Simulation summary

Within revPBE, ScNbTe3 in R-3 is found to have a density of states within about 0.2 eV of the Fermi level of 0.641 states/eV per atom. Au was studied in PBE+SOC, where its density of states within about 0.2 eV of the Fermi level equals 0.313 states/eV per atom and its mean Fermi velocity equals 12.43 10⁵ m/s. Within optB88-vdW, trigonal Pd-Co-Al compound Pd2CoAl in No. 156 (pressurized to 2.5 GPa) is found to have a density of states within about 0.2 eV of the Fermi level of 0.829 states/eV per atom, a mean Fermi velocity of 3.234 10⁵ m/s, a spin polarisation near the Fermi level of -41.08 % and a largest spin moment on one atom of 1.171 μB. tetragonal W-Mo compound W4Mo3 in No. 107 was studied in vdW-DF-cx, where its density of states within about 0.2 eV of the Fermi level equals 0.798 states/eV per atom. hexagonal ordered Mo0.5W0.5PI in No. 187 (pressurized to 1 GPa) was studied in LDA, where its density of states within about 0.2 eV of the Fermi level equals 0.654 states/eV per atom. tetragonal AuTlTe2 (gold thallium telluride) in No. 119 (-2.25% isotropic strain within the (001) plane) was studied in r2SCAN, where its density of states within about 0.2 eV of the Fermi level equals 0.509 states/eV per atom, its mean Fermi velocity equals 6.153 10⁵ m/s, its energy relative to the unstrained cell equals 3.266 meV/atom and its mean in-plane stress, positive in tension equals -0.822 GPa. Li2Mg3As2Se in P4/mmm was studied in LDA, where its density of states within about 0.2 eV of the Fermi level equals 0.199 states/eV per atom. hexagonal TiRuP (titanium ruthenium phosphide) in No. 189 was studied in r2SCAN, where its density of states within about 0.2 eV of the Fermi level equals 0.702 states/eV per atom. orthorhombic Ti-Ta-Nb-Ru compound TiTaNb2Ru4 in No. 38 was studied in PBEsol, where its density of states within about 0.2 eV of the Fermi level equals 0.932 states/eV per atom. Within PBE, tetragonal ZrNbN2 (zirconium niobium nitride) in No. 123 (-0.5% isotropic strain within the (001) plane) is found to have a density of states within about 0.2 eV of the Fermi level of 0.447 states/eV per atom, an energy relative to the unstrained cell of 1.190 meV/atom and a mean in-plane stress, positive in tension of -3.270 GPa. Within PBEsol, GaMo2C MAX phase (-1.2% isotropic strain within the (11-20) plane) is found to have a density of states within about 0.2 eV of the Fermi level of 0.547 states/eV per atom, an energy relative to the unstrained cell of 4.476 meV/atom and a mean in-plane stress, positive in tension of -4.546 GPa. trigonal Co-Au-Cu-Sn compound CoAuCu2Sn4 in No. 156 ([11-20] axis strained uniaxially by -2%) was studied in PBEsol, where its density of states within about 0.2 eV of the Fermi level equals 0.398 states/eV per atom, its energy relative to the unstrained cell equals 2.186 meV/atom and its uniaxial stress, positive in tension equals -1.609 GPa. rhombohedral Al2Ta3C3Si2 in No. 160 (-0.75% isotropic strain within the (10-10) plane) was studied in LDA, where its density of states within about 0.2 eV of the Fermi level equals 0.228 states/eV per atom. rhombohedral TaZrCSi in No. 160 (pressurized to 6 GPa) was studied in LAK, where its density of states within about 0.2 eV of the Fermi level equals 0.565 states/eV per atom and its mean Fermi velocity equals 4.656 10⁵ m/s. Within PBE+D3(BJ), trigonal ordered Hf0.5Ti0.5Se2 in No. 164 (lattice parameters set to HfTiS4 values) is found to have a density of states within about 0.2 eV of the Fermi level of 0.245 states/eV per atom, a shear modulus (Hill average) of 46.15 GPa, a Young's modulus (Hill average) of 114.8 GPa, an elastic constant C11 of 145.3 GPa, an elastic constant C12 of 36.40 GPa and an elastic constant C13 of 42.67 GPa. tetragonal CdCuO2 (cadmium copper oxide) in No. 123 was studied in PBE, where its density of states within about 0.2 eV of the Fermi level equals 0.579 states/eV per atom and its mean Fermi velocity equals 3.523 10⁵ m/s. Sr2ZrNbO6 in P4/mmm (at 9 GPa) was studied in PBEsol, where its density of states within about 0.2 eV of the Fermi level equals 0.185 states/eV per atom. tetragonal Hf-Pt-Zn compound Hf2PtZn in No. 99 (lattice parameters set to Ti2PtZn values) was studied in LDA, where its density of states within about 0.2 eV of the Fermi level equals 0.522 states/eV per atom and its mean Fermi velocity equals 4.529 10⁵ m/s. Within PBE, trigonal SnSeTe in No. 164 is found to have a density of states within about 0.2 eV of the Fermi level of 0.526 states/eV per atom. Within PBEsol, orthorhombic CrTi2HfN4 (chromium titanium hafnium nitride) in No. 47 (+1% isotropic strain within the (001) plane) is found to have a density of states within about 0.2 eV of the Fermi level of 0.394 states/eV per atom, a spin polarisation near the Fermi level of -5.61 %, a largest spin moment on one atom of 1.824 μB, an energy relative to the unstrained cell of 3.296 meV/atom and a mean in-plane stress, positive in tension of 5.630 GPa. Within PBEsol, Ti3IrSi4 in Pm (-3% uniaxial strain along [001]) is found to have a density of states within about 0.2 eV of the Fermi level of 0.544 states/eV per atom, an energy relative to the unstrained cell of 5.387 meV/atom and a uniaxial stress, positive in tension of -4.102 GPa. hexagonal PrCu3C2 (praseodymium copper carbide) in No. 191 was studied in LAK (remark: doubtful), where its density of states within about 0.2 eV of the Fermi level equals 0.592 states/eV per atom. Within TPSS, rhombohedral MgTl2N2 (magnesium thallium nitride) in No. 166 (remark: doubtful) is found to have a density of states within about 0.2 eV of the Fermi level of 0.033 states/eV per atom. monoclinic Pt4Zn3Ge3 (platinum zinc germanide) in No. 10 was studied in SCAN, where its density of states within about 0.2 eV of the Fermi level equals 0.259 states/eV per atom. tetragonal GaAuSeTe in No. 99 was studied in PBEsol, where its density of states within about 0.2 eV of the Fermi level equals 0.407 states/eV per atom and its mean Fermi velocity equals 6.475 10⁵ m/s. Within PBEsol, cubic LuN2 (lutetium nitride) in No. 225 is found to have a density of states within about 0.2 eV of the Fermi level of 1.211 states/eV per atom, a mean Fermi velocity of 3.637 10⁵ m/s, a Drude plasma energy (mean over directions) of 7.119 eV and a resistivity times mean free path, ρλ (mean over directions) of 4.896 10⁻¹⁶ Ω m². Within PBEsol, rock-salt CdTe in Fm-3m is found to have a density of states within about 0.2 eV of the Fermi level of 0.448 states/eV per atom and a mean Fermi velocity of 5.903 10⁵ m/s. monoclinic GaAuSSe in No. 8 was studied in LDA (remark: doubtful), where its density of states within about 0.2 eV of the Fermi level equals 0.242 states/eV per atom. A 2D form of CdSiSeTe2 (uniaxially strained in-plane by +0.5%, normal to a shortest lattice vector) was studied in WC (remark: doubtful), where its density of states within about 0.2 eV of the Fermi level equals 0.370 states/eV per atom. Nb2AlC MAX phase in P63/mmc (+1% biaxial strain in the (11-20) plane) was studied in PBE, where its density of states within about 0.2 eV of the Fermi level equals 0.404 states/eV per atom. Within PW91, orthorhombic ordered Ta0.5Nb0.5HfGe2 in No. 47 is found to have a density of states within about 0.2 eV of the Fermi level of 0.460 states/eV per atom. Within LAK, tetragonal Sr2TiNbO6 (strontium titanium niobium oxide) in No. 123 is found to have a density of states within about 0.2 eV of the Fermi level of 0.204 states/eV per atom.